rhombohedral K1 Nd1 S2 [R-3m, no. 166], point defect Zr(Nd) / HSE06 (remark: further charges may be stable; 4f levels left out) / transition level above valence band (+1/0): 2.81 eV / transition level below conduction band (+1/0): 0.31 eV